Simulation summary

| formula | symmetry | system | theory | remark | result |
|---|---|---|---|---|---|
| iron (Fe) | Fm3̄m | (0 0 1)-oriented surface, slab thickness = 8.5 Å | PBE | doubtful | density of electronic states g(E) within roughly 0.2 eV on either side of the Fermi level 2.213 states/eV per atom |
| ordered MgS₀.₈Se₀.₂ | I4̄m2 | phosphorus substituting for sulfur (P_{S}) (site 2 of 2), 25% P doping | PBE0 | - | computed largest energy gap near the Fermi level 1.742 eV; computed ε(lowest unoccupied) − ε(highest occupied) 0.000 eV |
| InAl₂P₃ | - | film with its surfaces parallel to the (010) planes, t_film ≈ 12 Å, surface ∥ parent {110}_cubic | PBE+D3(BJ) | - | ionization energy 5.53 eV |
| ordered Mg₀.₁₂₅Cd₀.₃₇₅Zn₀.₅Se | P3m1 | - | revPBE+D3(BJ) | - | conduction-band effective mass 0.10 m₀ |